DFT results

At the a mean-field microkinetic model on rev-vdW-DF2 (worse than guessing on published processes) level, thermal ALD of CuAl2 on Al-terminated θ-CuAl2(001) from Cu(dmap)2, then Al(CH3)3, then H2 (doses: 10 Pa for 2 s then 100 Pa for 10 s then 100 Pa for 10 s, with 5 s purges, dmap: 1-dimethylamino-2-propoxide) (remark: this model missed its lab check; the precursor already loosens a ligand as it lands; the model has no sink for the precursor's carbon, so any that stays limits growth; saturation is unsure, as dense layers rebuild the surface; no growth of CuAl2, with solid C favoured; that may be false, as this functional puts deposition too far uphill; not yet steady) shows a net growth per cycle (GPC) of Al at 200 °C of 0.00 atoms/nm² and a net growth per cycle (GPC) of Cu at 200 °C of 0.059 atoms/nm².

According to a mean-field microkinetic model on optB88-vdW//rev-vdW-DF2 (worse than guessing on published processes), thermal ALD of Al3Sc on Al/Sc-terminated Al3Sc(111) from Sc(Me-amd)Cp2, then Al(CH3)2Cl, then H2 (doses: 10 Pa for 2 s then 100 Pa for 10 s then 100 Pa for 10 s, with 5 s purges, Me-amd: N,N'-dimethylacetamidinate) (remark: this model missed its lab check; the model has no sink for the precursor's carbon, so any that stays limits growth; saturation is unsure, as dense layers rebuild the surface; no growth of Al3Sc, with solid ScN favoured; that may be false, as this functional puts deposition too far uphill) has a net growth per cycle (GPC) of Al at 100 °C of 0.00 atoms/nm² and a net growth per cycle (GPC) of Sc at 100 °C of 0.00 atoms/nm².

At the a mean-field microkinetic model on r²SCAN+rVV10//rev-vdW-DF2 (worse than guessing on published processes) level, thermal ALD of NiAl on Al/Ni-terminated NiAl(110) from Ni(tmeda)Cl2, then Al(N(CH3)2)3, then H2 (doses: 10 Pa for 2 s then 100 Pa for 10 s then 100 Pa for 10 s, with 5 s purges, tmeda: tetramethylethylenediamine) (remark: this model missed its lab check; the model has no sink for the precursor's carbon, so any that stays limits growth; the precursor may be bound too weakly, as this method favours another spin; no growth of NiAl, with solid AlN favoured; that may be false, as this functional puts deposition too far uphill; not yet steady) shows a net growth per cycle (GPC) of Al at 300 °C of 0.62 atoms/nm² and a net growth per cycle (GPC) of Ni at 300 °C of 0.043 atoms/nm².

At the a mean-field microkinetic model on rev-vdW-DF2 (worse than guessing on published processes) level, the Ir(acac)(CO)2/AlI3/H2 thermal ALD process for IrAl on Al/Ir-terminated IrAl(110) (doses: 10 Pa for 2 s then 100 Pa for 10 s then 100 Pa for 10 s, with 5 s purges, acac: acetylacetonate) (remark: this model missed its lab check; growth from the precursor alone may be false; the model has no sink for the precursor's carbon, so any that stays limits growth; no growth of IrAl, with solid Al2O3 favoured; that may be false, as this functional puts deposition too far uphill; not yet steady) shows a net growth per cycle (GPC) of Al at 100 °C of 0.042 atoms/nm² and a net growth per cycle (GPC) of Ir at 100 °C of 0.042 atoms/nm².

According to a mean-field microkinetic model on rev-vdW-DF2 (worse than guessing on published processes), thermal ALD of RuAl on Al-terminated RuAl(100) from Ru(acac)2(CO)2, then AlH3(N(CH3)3) (doses: 10 Pa for 2 s then 100 Pa for 10 s, with 5 s purges, acac: acetylacetonate) (remark: this model missed its lab check; the model has no sink for the precursor's carbon, so any that stays limits growth; some by-products' volatility is assumed; the cycles deposit an excess of the co-reactant's metal, off the film's composition, with solid Al2O3 favoured; the co-reactant alone keeps depositing its own metal) has a net growth per cycle (GPC) of Al at 400 °C of 120000 atoms/nm² and a net growth per cycle (GPC) of Ru at 400 °C of 0.16 atoms/nm².

At the a mean-field microkinetic model on rev-vdW-DF2 (worse than guessing on published processes) level, thermal ALD of CoAl on Al/Co-terminated CoAl(110) from Co(iPr-dad)2, then AlCl3, then H2 (doses: 10 Pa for 2 s then 100 Pa for 10 s then 100 Pa for 10 s, with 5 s purges, iPr-dad: 1,4-diisopropyl-1,4-diazabutadiene) (remark: this model missed its lab check; the model has no sink for the precursor's carbon, so any that stays limits growth; self-limited growth, off the film's composition; the amount may depend on the film's assumed reach) shows a net growth per cycle (GPC) of Al at 400 °C of 0.27 atoms/nm² and a net growth per cycle (GPC) of Co at 400 °C of 0.80 atoms/nm².

According to a mean-field microkinetic model on r²SCAN+rVV10//rev-vdW-DF2 (worse than guessing on published processes), thermal ALD of Al3Ti on Al-terminated Al3Ti(110) from TiF4, then AlH3(N(CH3)3) (doses: 10 Pa for 2 s then 100 Pa for 10 s, with 5 s purges) (remark: this model missed its lab check; some by-products' volatility is assumed; saturation is unsure, as dense layers rebuild the surface; the cycles deposit an excess of the co-reactant's metal, off the film's composition, with solid AlN favoured; the co-reactant alone keeps depositing its own metal; the outcome rests on a by-product's vapour pressure, which is very unsure) has a net growth per cycle (GPC) of Al at 400 °C of 18000 atoms/nm² and a net growth per cycle (GPC) of Ti at 400 °C of 2.0 atoms/nm².

At the a mean-field microkinetic model on RPBE//rev-vdW-DF2 (worse than guessing on published processes) level, Al3Ta ALD (thermal, substrate: Al-terminated Al3Ta(110), pulse 1: TaF5, pulse 2: AlH3(N(CH3)3)) (doses: 10 Pa for 2 s then 100 Pa for 10 s, with 5 s purges) (remark: this model missed its lab check; some by-products' volatility is assumed; the cycles deposit an excess of the co-reactant's metal, off the film's composition; the amount may depend on the film's assumed reach; the co-reactant alone keeps depositing its own metal) shows a net growth per cycle (GPC) of Al at 300 °C of 3600 atoms/nm², a net growth per cycle (GPC) of Ta at 300 °C of 18 atoms/nm², a net growth per cycle (GPC) of Al at 400 °C of 24000 atoms/nm² and a net growth per cycle (GPC) of Ta at 400 °C of 18 atoms/nm².

At the a mean-field microkinetic model on rev-vdW-DF2 (worse than guessing on published processes) level, thermal ALD of TiAl on Al-terminated γ-TiAl(110) from TiBr4, then Al(N(CH3)2)3, then H2 (doses: 10 Pa for 2 s then 100 Pa for 10 s then 100 Pa for 10 s, with 5 s purges) (remark: this model missed its lab check; saturation is unsure, as dense layers rebuild the surface; etching, with solid TiC favoured; that may be false, as this functional puts deposition too far uphill) shows a net growth per cycle (GPC) of Al at 400 °C of -0.76 atoms/nm² and a net growth per cycle (GPC) of Ti at 400 °C of -0.76 atoms/nm².

At the a mean-field microkinetic model on optB88-vdW//rev-vdW-DF2 (worse than guessing on published processes) level, thermal ALD of RhAl on Al/Rh-terminated RhAl(110) from RhH(PF3)4, then AlH3(N(CH3)3) (doses: 10 Pa for 2 s then 100 Pa for 10 s, with 5 s purges) (remark: this model missed its lab check; growth from the precursor alone may be false; saturation is unsure, as dense layers rebuild the surface; the cycles deposit an excess of the co-reactant's metal, with solid AlP favoured; the co-reactant alone keeps depositing its own metal) shows a net growth per cycle (GPC) of Al at 400 °C of 1.1e+07 atoms/nm² and a net growth per cycle (GPC) of Rh at 400 °C of 0.035 atoms/nm².